Calculated properties

Q: What does r2SCAN give for Rb3CuO2 (space group P2_1/c, no. 14) (for T = 300 K)?
A: The heat-carrier mean free path (median) is 12 nm, the median speed of heat-carrying phonons is 1.6 km s⁻¹ and the median relaxation time of heat-carrying phonons is 6.1 ps.

Q: What does r2SCAN give for ordered Ba0.5Sr0.5Hf0.5Zr0.5O3 (space group P2_1, no. 4) (for T = 300 K)?
A: The heat-carrier mean free path (median) is 1.9 nm, the median speed of heat-carrying phonons is 2.2 km s⁻¹ and the median relaxation time of heat-carrying phonons is 1.2 ps.